Simulation summary

formula & symmetry & system & theory & remark & result \\
\hline
F/NH-terminated β-Si3N4(0001) (6.0 F/nm², 6.0 NH/nm²) & - & etch step (*N)2(*NH)SiF + HF(g) + HF(g) → (*N)(*NH)SiF2 + *NH + HF(g) (HF breaking the Si-N back bond (to *N), with a second HF as the proton's relay), in-plane cell area of 1.50 nm² & r2SCAN+rVV10 & the product has a lower form & bond length d_Si–F in the product for the bond formed in the reaction 1.59 Å; bond length d_N–H in the product for the bond formed in the reaction 1.01 Å \\
TaN & Fm-3m & free-standing 1.1 nm thick (100) film, 5 atomic layers, 300 K, current along [001] & RPBE on rescaled r2SCAN geometries & not checked against measurements & ballistic Landauer conductance per unit width at μ − EF = -0.2 eV 12.5 G₀/nm; ballistic Landauer conductance per unit width at μ − EF = -0.1 eV 12.7 G₀/nm; ballistic Landauer conductance per unit width at μ − EF = +0.1 eV 14.7 G₀/nm; ballistic Landauer conductance per unit width at μ − EF = +0.2 eV 14.4 G₀/nm \\
hydroxylated (101) face of α-cristobalite SiO2 with 4.9 OH nm⁻² present as single silanols & - & band of the O-H stretch of weakly hydrogen-bonded OH bonded to Si (the lower in wavenumber of 2 such; one mode per cell) at the reacting site after the step O-Ru(C5H5)* + HCOOH → O-Ru(O2CH)* + CpH (earlier: RuCp2 binds at O-H and loses Cp as CpH), simulation cell of 1.6 nm² & r2SCAN+rVV10 & not checked against measurements; the product may have lower forms & surface-normal component of the infrared intensity per cell 0.4 km/mol \\
bixbyite scandium sesquioxide & - & scandium vacancy, Sc sublattice position coordinated by 6 O atoms, mean separation 2.12 Å, total spin magnetization 0 μB (charge state -1), 1 μB (charge state -2), metastable state of the -2 defect & DD-r2SCAN & one charge is never the lowest (negative U); a lower electronic state was found; the carrier changes its orbital on the way; one vibration describes it poorly; such barriers missed their lab check, and real ones can be far lower & Marcus electron-capture barrier, q = -1 0.06 eV; hole capture barrier Eb (classical, CCD, initial charge state q = -2) 0.23 eV; Eb (Marcus), hole capture, q = -2 0.12 eV \\
hydroxylated monoclinic HfO2(-111) surface (2.3 terminal OH/nm², 2.3 bridging OH/nm²) & - & C atom (bonded to H and C, and to Hf of the surface) of intact adsorbed C2H2, surface coverage 0.76 nm⁻² & HSE06 ΔSCF on r2SCAN+rVV10 geometries & not checked against measurements; a bond of the surface opens & BE(C 1s) − BE(C 1s of C bonded to H and C in gaseous C2H2) -3.65 eV \\
Si at the Σ9 (114)[1-10] symmetric tilt grain boundary in bcc W & - & substitutional solute on the W site, 4.69 atoms nm⁻² & PBEsol + Landauer transport & the same calculation in r2SCAN missed its lab check on pure metals' clean boundaries; may not be converged & ΔRA relative to the clean boundary 0.85 fΩ m²; specific resistance 2.07 fΩ m²; mean electron reflectivity 66.4 %; G/A (Landauer) 0.3205 ×10¹⁵ S/m² \\
corundum (aluminum(III) oxide) & - & oxygen-gallium pair (O_i–Ga_Al), charge +1, spin 1/2, about C1 symmetry, nucleus: Ga with 5 O at 1.82 to 2.07 Å, part of the defect, 2.5 Å from the atom with the most spin & r2SCAN on HSE06 geometries & - & ⁶⁹Ga quadrupole coupling constant 22.8 MHz; ∫(ρ↑ − ρ↓) dV over the atom's Voronoi cell -0.002 electrons \\
tellurium adatom on a free-standing trigonal-prismatic (2H) WSe2 monolayer & - & - & r2SCAN+rVV10 & not checked against measurements & binding energy of the free neutral atom to the sheet (positive if bound) 0.87 eV \\
rhombohedral barium metatitanate & - & molybdenum substitutional on titanium & HSE & a charge may not be stable; the carriers may be the host's own; a further charge may be stable & lowest thermodynamically stable charge state -2 e \\
α-molybdenum(IV) telluride & - & oxygen in an interstitial position & G0W0@r2SCAN + r2SCAN+rVV10 relaxation energies & a lower state may be missing; a charge may not be stable; not converged with the cell's size; not checked against measurements & (0/−1) defect level above the top of the valence band 1.13 eV \\
bare (-111) surface of the monoclinic polymorph of ZrO2 & - & ordered monolayer of the phosphonic acid C6H6F9O3P (R-PO(OH)2 → RPO3H* + H*, R = 1H,1H,2H,2H-perfluorohexyl, H* on a surface anion), molecules packed at 3.38 per nm², 3 to a cell & BEEF-vdW on rev-vdW-DF2 geometries & not checked against measurements & per-molecule reaction energy ΔEr (from the uncoated surface and gaseous reactant, ΔEr < 0 favorable) -2.95 eV \\
adsorbate-free Ge(100) with buckled Ge-Ge dimers in a p(2×2) arrangement & - & Ti atom (in Cl3Ti; bonded to 3 Cl, and to 2 Ge of the surface) of the adsorbed product of the step TiCl4 → TiCl3* + Cl*, surface coverage 0.78 nm⁻² & r2SCAN ΔSCF on r2SCAN+rVV10 geometries & its lab check passed, but had no case like this; its calibration, in a metal, may not carry over; the product may have lower forms; less sure, as electrons probably drifted into a level that the hole pulls down; less sure for a transition metal in a compound & Ti 2p3/2 core ionization energy (relative to the vacuum level of the surface with no adsorbate, calibrated using one experimental peak) 460.61 eV \\